DFT results

Within DFT-LDA, AlTi2Zn(110) (P4/mmm) (film thickness 9.9 Å) is found to have a density of states within about 0.2 eV of the Fermi energy of 1.252 states/eV per atom.
Within r2SCAN+D3(BJ)-ATM, a sheet of Mo2NbSe6 (Cm) (1 monolayer) is found to have a density of states within about 0.2 eV of the Fermi energy of 0.469 states/eV per atom.
CS3Y4 (I4/mmm) was studied in r2SCAN+D3(BJ), where its density of states within about 0.2 eV of the Fermi energy equals 0.288 states/eV per atom.
Within DFT (PBEsol), Ag2RuSc3(110) (P4/mmm) (film thickness 6.9 Å) is found to have a density of states within about 0.2 eV of the Fermi energy of 0.878 states/eV per atom.